Q: What does DFT-r2SCAN give for the orthorhombic CaAg2Ga(100) surface (Pnma, #62) (11.6 Å thin film)?
A: The WF is 2.77 eV.

Task: estimate the SOGGA result for the monoclinic CdZn3S2Se2(010) surface (Cm, #8) (4.0 Å thin film).
Answer: electron affinity χ 3.44 eV